{"formula": "intermetallic LuYMgCd", "sg": "F4̄3m, no. 216", "xc": "DFT-r2SCAN", "average volume per atom [Å³/atom]": 25.8}